Co (P6₃/mmc, no. 194), randomly placed interstitial H atoms, c = 6.2/100 per lattice site, FM starting guess by r2SCAN on PBEsol geometries (remark: this functional tends to overestimate metals' moments) -> DOS at EF 0.69 states/(eV atom)
Re substituting for W in free-standing monolayer 2H-WTe₂ by rev-vdW-DF2 (remark: such values missed their lab check) -> ε(0/1+) − Ev 0.62 eV, Ec − ε(0/1+) 0.47 eV, (+1/0) charge transition level relative to the vacuum level -4.27 eV, ε(1−/0) − Ev 1.11 eV, Ec − ε(1−/0) -0.01 eV, (0/-1) charge transition level relative to the vacuum level -3.79 eV
clean MgO(100) slab, surface O atom (bonded to 4 Mg, and to Hf of the adsorbate; 0.5 Å above the adsorbate-free surface's top heavy atom) beside intact adsorbed HfCl4, adsorption density 0.71 nm⁻² by PBEsol ΔSCF on r2SCAN+rVV10 geometries (remark: its lab check passed, but had no case like this; a bond of the surface opens) -> binding energy Eb of the oxygen 1s level with respect to the vacuum level of the surface without adsorbates (calibrated to one measured line) 535.79 eV, O 1s BE shift from the substrate signal 1.75 eV
NbRh (P2/m) by TASK (remark: not checked against measurements; the lattice has imaginary phonons at 295 K in one or more functionals) -> ballistic-limit conductance per cross-sectional area, current crossing the (111) plane 1.03 ×10¹⁵ S/m², orientation-averaged ballistic conductance per unit area 0.968 ×10¹⁵ S/m²
substitutional W on Si sites at the (110) twin boundary of MnP-type NiSi, one segregated atom for every 0.68 nm² of boundary by RPBE (remark: not checked against measurements; the fracture surfaces are metastable) -> Rice-Wang change in work of separation per solute atom, solute left in its as-cleaved position (negative if embrittling) 0.58 eV
bare Mo(110), C atom (in C4H10Ga; bonded to 2 H, C and Ga) of reacted GaEt3 (split into C4H10Ga (on Mo) and C2H5 (on Mo)), coverage 0.89 per nm² by PBEsol ΔSCF on r2SCAN+rVV10 geometries (remark: its lab check passed, but had no case like this; other products may be lower) -> BE(C 1s) relative to the Fermi edge with single-line experimental calibration 283.84 eV
gas-phase ion-pair formation e⁻ + hmds → (CH3)2SiNSi(CH3)3⁺ + CH3⁻ + e⁻, parent molecule: bis(trimethylsilyl)aminyl radical by B2GP-PLYP-D3(BJ)//ωB97X-D3(BJ) (remark: not checked against measurements) -> 0 K thermochemical limit for the reaction 9.33 eV
clean monoclinic ZrO₂(-111) surface, Cl atom (bonded to 2 Zr of the surface) of reacted SiMe3Cl (split into C3H9Si (on O) and Cl (on Zr)), adsorption density 0.75 nm⁻² by r2SCAN ΔSCF on r2SCAN+rVV10 geometries (remark: not checked against measurements; other products may be lower) -> Cl 2p3/2 binding energy shift relative to Cl bonded to Si in gas-phase trimethylchlorosilane -2.18 eV, initial-state part of the Cl 2p3/2 shift (relative to Cl bonded to Si in gaseous SiMe3Cl) -0.43 eV, final-state (screening) part of the Cl 2p3/2 shift (relative to Cl bonded to Si in gaseous SiMe3Cl) -1.75 eV